| formula | system | theory | remark | reactant adsorption energy (negative if bound) [eV] | ΔE_rxn from the separated reactants to the separated products, at the most favourable site found [eV] |
|---|---|---|---|---|---|
| hydroxylated (101) surface of α-cristobalite SiO2, 4.9 OH nm⁻², all single silanols | reaction O-Mn(EtCp)* + NH3 → O-Mn(NH2)* + EtCpH (co-reactant's ligand exchange; following O-H* + Mn(EtCp)2 → O-Mn(EtCp)* + EtCpH; the grafted Mn is bonded to one O and one OH of the surface), 1.63 nm² slab cell | RPBE//r2SCAN+rVV10 | not checked against measurements | -0.35 | 0.18 |